Computed values

The (100) face of Sn4PSe3 (I4/mmm) (d_slab = 8.7 Å) was studied in HISS (remark: doubtful: it includes the strain energy of another functional's geometry), where its surface energy γ equals 0.21 J m-2.